Task: estimate the HSE06 on r2SCAN geometries result for an H atom (of a hydroxyl; nearest O at 0.991 and 1.83 Å; its O has In at 2.15 Å (which has 6 O), In at 2.25 Å (6 O), In at 2.51 Å (6 O)) at interstitial H (charge +1; as a hydroxyl; nearest metals In at 2.5 Å, In at 2.7 Å, Ga at 2.7 Å, Ga at 2.9 Å and In at 3.1 Å) in InGaZnO4 (amorphous) (remark: such values missed their lab check, which had only other elements; a learned potential made the glass).
Answer: C_Q(²H) 0.220 MHz and asymmetry ηQ of the quadrupole coupling tensor 0.06